At the r²SCAN+rVV10 with HSE06 band edges level, TiW(100) [bcc (100)] on Te(101̄0) (remark: this method failed a lab check: a barrier's change between two metals on one substrate) shows a φBn of 0.270 eV and a φBp of 0.142 eV.

At the r²SCAN+rVV10 with HSE06 band edges level, HoAs(100) on ZnSe₂(100) (remark: this method failed a lab check: a barrier's change between two metals on one substrate; 4f levels left out) shows a φBn of 1.09 eV and a φBp of 0.561 eV.

According to r²SCAN+rVV10 with HSE06 band edges, Ti₃Al(101̄0) on rhombohedral CuAlO₂(011̄2) (remark: this method failed a lab check: a barrier's change between two metals on one substrate) has a φBn of 1.51 eV and a φBp of 1.99 eV.

At the r²SCAN+rVV10 with HSE06 band edges level, Pd(111) on cubic CdS(111)A (remark: this method failed a lab check: a barrier's change between two metals on one substrate) shows a φBn of 1.00 eV and a φBp of 1.11 eV. In the lab, Pd on CdS shows a Schottky barrier for electrons of 0.62 eV (300 K).

According to r²SCAN+rVV10 with HSE06 band edges, Pd(111) on PrNbO₄(010) (remark: this method failed a lab check: a barrier's change between two metals on one substrate; 4f levels left out) has a φBn of 1.59 eV and a φBp of 3.65 eV.

According to r²SCAN with HSE06 band edges, a Zr₃Si₂/Si(001) stack has a φBn of 0.184 eV and a φBp of 0.935 eV.

According to r²SCAN+rVV10 with HSE06 band edges, TaAs(103) on monoclinic Al₂O₃(100) (remark: this method failed a lab check: a barrier's change between two metals on one substrate) has a φBn of 3.42 eV and a φBp of 3.21 eV.

At the r²SCAN+rVV10 with HSE06 band edges level, SrMg(110) on cubic ZnS(110) (remark: this method failed a lab check: a barrier's change between two metals on one substrate) shows a φBn of 1.36 eV and a φBp of 2.05 eV.

According to r²SCAN+rVV10 with HSE06 band edges, Mo(110) on tetragonal ZrO₂(100) (remark: this method failed a lab check: a barrier's change between two metals on one substrate) has a φBn of 1.39 eV and a φBp of 4.31 eV.

According to r²SCAN+rVV10 with HSE06 band edges, Bi(011̄2) on ZnPtF₆(011̄2) (remark: this method failed a lab check: a barrier's change between two metals on one substrate) has a φBn of 0.617 eV and a φBp of 3.65 eV.

At the r²SCAN+rVV10 with HSE06 band edges level, Pb(110) on ZrSiO₄(110) (remark: this method failed a lab check: a barrier's change between two metals on one substrate) shows a φBn of 1.49 eV and a φBp of 5.00 eV.

At the r²SCAN+rVV10 with HSE06 band edges level, Fm-3m HoAs(100) on R3c BaB2O4(11-20) (remark: this method failed a lab check: a barrier's change between two metals on one substrate; 4f levels left out) shows a φBn of 2.06 eV and a φBp of 4.66 eV.

At the r²SCAN+rVV10 with HSE06 band edges level, ZrSi₂(001) on Ca₂Ge(001) (remark: this method failed a lab check: a barrier's change between two metals on one substrate) shows a φBn of 0.495 eV and a φBp of 0.200 eV.

At the r²SCAN+rVV10 with HSE06 band edges level, Ti₃O(0001) on rhombohedral InSe(0001) (remark: this method failed a lab check: a barrier's change between two metals on one substrate) shows a φBn of 0.553 eV and a φBp of 0.571 eV.

At the r²SCAN+rVV10 with HSE06 band edges level, the Ru(112̄0)/GaS monolayer contact (remark: this method failed a lab check: a barrier's change between two contacts, against spectra) shows a φBn of 0.896 eV and a φBp of 2.38 eV.

According to r²SCAN+rVV10 with HSE06 band edges, the As(0001)/SnS₂ monolayer contact (remark: this method failed a lab check: a barrier's change between two contacts, against spectra) has a φBn of 0.194 eV and a φBp of 2.27 eV.